Formula	Theory	Mo-H bond length of the adsorbed species [Å]
Mo(EtCp)2 adsorbed on Mo(110)	rev-vdW-DF2	2.17
MoHCp2 adsorbed on Si-terminated tetragonal MoSi2(112)	rev-vdW-DF2	1.80